DFT (r2SCAN) gives a neutral Ga vacancy (site 1 of 2) in InGa2AlP4 (space group P3m1) (32-atom cell, from the pure elements) a formation energy of 4.6 eV.
hybrid DFT (HSE06) gives Sb at the S position (Sb(S)) in Cd2HgSTe2 (space group I-4m2) (site fraction 1/5) a theoretical widest gap near the Fermi level of 0.256 eV, a theoretical gap between filled and empty levels of 0.256 eV, a net spin moment of the cell of 1 μB and a largest spin moment on one atom of 0.356 μB.
MACE-MPA-0 (machine-learned potential) predicts that Ru2Cu3Al5 (space group C2/m) has a shear modulus (Hill average) of 66.45 GPa, a Young's modulus (Hill average) of 169.8 GPa, a highest zone-centre vibration of the computed cell of 338.4 cm⁻¹, a Poisson's ratio (Hill average) of 0.278, a longitudinal speed of sound in a polycrystal of 5.950 km/s and a transverse speed of sound in a polycrystal of 3.302 km/s.
DFT (PBEsol) gives Hf2Zr3Ti5Zn10 (space group I4mm) a volume of 16 Å³/atom.